Compound & Theory & Remark & Result & experimental value \\
\hline
1L-HfSe2 on a Ta(111) electrode & r2SCAN+rVV10 with HSE06 band edges & this method failed a lab check: a barrier's change between two contacts, against spectra & barrier height ΦBn 0.259 eV; barrier height ΦBp 0.877 eV & - \\
Ag(111)/MgCN2(01-12) interface & r2SCAN+rVV10 with HSE06 band edges & this method failed a lab check: a barrier's change between two metals on one substrate & barrier height ΦBn 2.61 eV; barrier height ΦBp 2.42 eV & - \\
P6/mmm TaB2(10-11) on F-43m CdSe(110) & r2SCAN+rVV10 with HSE06 band edges & this method failed a lab check: a barrier's change between two metals on one substrate & barrier height ΦBn -0.332 eV; barrier height ΦBp 1.72 eV & - \\
Mg(10-11)/MgH2(110) interface & r2SCAN+rVV10 with HSE06 band edges & this method failed a lab check: a barrier's change between two metals on one substrate & barrier height ΦBn 1.29 eV; barrier height ΦBp 3.59 eV & - \\
Nb/AlGaSb2(001) & r2SCAN with HSE06 band edges & this method failed a lab check: a barrier's change between two contacts on one III–V crystal; this method failed a lab check: a barrier's change between two nitrides or other such compounds on Si or Ge & barrier height ΦBn 0.602 eV; barrier height ΦBp 0.246 eV & - \\
TiSi2(001) [Cmcm]/ThCl4(101) interface & r2SCAN+rVV10 with HSE06 band edges & this method failed a lab check: a barrier's change between two metals on one substrate & barrier height ΦBn 1.05 eV; barrier height ΦBp 4.02 eV & - \\
Al(100)/AlP(100) interface, fit 2 & r2SCAN+rVV10 with HSE06 band edges & this method failed a lab check: a barrier's change between two metals on one substrate & barrier height ΦBn 0.840 eV; barrier height ΦBp 1.43 eV & - \\
P4/mmm MnIr(110) on C2/c GdNbO4(010) & r2SCAN+rVV10 with HSE06 band edges & this method failed a lab check: a barrier's change between two metals on one substrate; 4f levels left out & barrier height ΦBn 0.845 eV; barrier height ΦBp 4.34 eV & - \\
P63/mmc Zr(0001) on Pmn21 AgCu2PS4(010) & r2SCAN+rVV10 with HSE06 band edges & this method failed a lab check: a barrier's change between two metals on one substrate & barrier height ΦBn 1.54 eV; barrier height ΦBp 0.953 eV & - \\
Al(110)/LaYO3(100) interface, fit 2 & r2SCAN+rVV10 with HSE06 band edges & this method failed a lab check: a barrier's change between two metals on one substrate & barrier height ΦBn 1.96 eV; barrier height ΦBp 4.39 eV & - \\
ZrO2-terminated BaZrO3(001) with a Ti(0001) overlayer & r2SCAN+rVV10 with HSE06 band edges & - & barrier height ΦBn 0.545 eV & - \\
β-gallia-type Ga2O3(100) with a Ni(001) overlayer & r2SCAN+rVV10 with HSE06 band edges & - & barrier height ΦBn 0.534 eV & Ni on Ga2O3 (β): Schottky barrier for electrons = 1.1 eV (298 K, Ni/Au contact, ideality factor 1.08) \\
Pm-3m LiTl(110) on Ia-3 La2O3(110) & r2SCAN+rVV10 with HSE06 band edges & this method failed a lab check: a barrier's change between two metals on one substrate & barrier height ΦBn 1.25 eV; barrier height ΦBp 3.66 eV & - \\
Co2B(101)/LiO(10-10) interface & r2SCAN+rVV10 with HSE06 band edges & this method failed a lab check: a barrier's change between two metals on one substrate & barrier height ΦBn 2.94 eV; barrier height ΦBp 1.42 eV & - \\
Pm-3m ScPt(110) on P21/m V2O5(001) & r2SCAN+rVV10 with HSE06 band edges & this method failed a lab check: a barrier's change between two metals on one substrate & barrier height ΦBn 0.290 eV; barrier height ΦBp 2.54 eV & - \\
P4/mmm TiAl(001) on C2/m Ga4GeO8(20-1) & r2SCAN+rVV10 with HSE06 band edges & this method failed a lab check: a barrier's change between two metals on one substrate & barrier height ΦBn 0.591 eV; barrier height ΦBp 3.66 eV & - \\
Pd(111)/CaMg2N2(0001) interface & r2SCAN+rVV10 with HSE06 band edges & this method failed a lab check: a barrier's change between two metals on one substrate & barrier height ΦBn 2.71 eV; barrier height ΦBp 0.599 eV & - \\
monoclinic MoO2(10-1)/BaCO3(001) interface, fit 2 & r2SCAN+rVV10 with HSE06 band edges & this method failed a lab check: a barrier's change between two metals on one substrate & barrier height ΦBn 5.24 eV; barrier height ΦBp 1.03 eV & - \\
Al(110)/LaCuOSe(100) interface, fit 4 & r2SCAN+rVV10 with HSE06 band edges & this method failed a lab check: a barrier's change between two metals on one substrate & barrier height ΦBn 1.32 eV; barrier height ΦBp 1.31 eV & - \\
AlB2(0001)/4H SiC(10-10) interface & r2SCAN+rVV10 with HSE06 band edges & this method failed a lab check: a barrier's change between two metals on one substrate & barrier height ΦBn 1.84 eV; barrier height ΦBp 1.30 eV & - \\
TiGe2 on ZnTe(110) & r2SCAN with HSE06 band edges & this method failed a lab check: a barrier's change between two contacts on one III–V crystal; this method failed a lab check: a barrier's change between two nitrides or other such compounds on Si or Ge & barrier height ΦBn 1.03 eV; barrier height ΦBp 0.930 eV & - \\
1T'-MoTe2(001)/AlN(0001)A interface & r2SCAN+rVV10 with HSE06 band edges & this method failed a lab check: a barrier's change between two metals on one substrate & barrier height ΦBn 2.15 eV; barrier height ΦBp 3.49 eV & - \\
VN(100)/Cs2TeCl6(100) interface & r2SCAN+rVV10 with HSE06 band edges & this method failed a lab check: a barrier's change between two metals on one substrate & barrier height ΦBn 0.603 eV; barrier height ΦBp 2.59 eV & - \\
ScAl3(110)/YCuO2(11-20) interface & r2SCAN+rVV10 with HSE06 band edges & this method failed a lab check: a barrier's change between two metals on one substrate & barrier height ΦBn 0.972 eV; barrier height ΦBp 2.96 eV & - \\